NiPt, (100) film, about 9 Å thick ({111} on the underlying cubic axes), with Cu for the outermost Pt / DFT-r2SCAN / magnetization M 0.49 μB per atom
Ga3PAsSb [P3m1, No. 156] / PET-OMAD-S (machine-learned potential) / isotropic shear modulus μ (Hill approximation) 34.35 GPa / aggregate Young's modulus Y (VRH) 86.77 GPa / C11 110.0 GPa / C12 37.66 GPa / C13 31.60 GPa / C33 127.9 GPa